gaseous Cu(OAc)⁻ (doublet, rearranged, anion of: (acetato)copper) was studied in ωB97X-D3(BJ), where its shortest Cu-O distance equals 1.943 Å.
gaseous Cu(hfac)2(OMe2) (hfac: hexafluoroacetylacetonato) was studied in PBE0-D3(BJ), where its shortest Cu-O distance (centre to ligand) equals 1.932 Å, its longest Cu-O distance (centre to ligand) equals 2.321 Å, its intrinsic atomic orbital charge on the central Cu equals 1.32 e and its Bader charge on the central Cu equals 1.31 e.
Within PBE0-D3(BJ), gaseous Cu(hfac)(OH2) (hfac: hexafluoroacetylacetonato) is found to have a shortest Cu-O distance (centre to ligand) of 1.855 Å, a longest Cu-O distance (centre to ligand) of 2.152 Å, an intrinsic atomic orbital charge on the central Cu of 0.69 e and a Bader charge on the central Cu of 0.71 e.
gaseous Cu(acac)(CO)⁺ (doublet, cation of: (acetylacetonato)(carbonyl)copper) was studied in ωB97X-D3(BJ), where its shortest Cu-O distance (center to ligand) equals 2.028 Å, its longest Cu-O distance (center to ligand) equals 2.035 Å, its Cu-C distance (center to ligand) equals 1.868 Å, its smallest C-Cu-O angle equals 135 degrees, its largest C-Cu-O angle equals 136 degrees and its O-Cu-O angle equals 89 degrees.
gaseous Cu(tfac) (tfac: trifluoroacetylacetonato) was studied in PBE0-D3(BJ), where its shortest Cu-O distance (centre to ligand) equals 1.885 Å, its longest Cu-O distance (centre to ligand) equals 1.889 Å, its intrinsic atomic orbital charge on the central Cu equals 0.73 e and its Bader charge on the central Cu equals 0.71 e.